{"compound": "gaseous [FeI2]2", "method": "ωB97M-V//PBE0-D3(BJ)", "remark": "spin-contaminated; a ground state's spin is unsure", "energy of the nonet relative to the singlet [kJ/mol]": 10}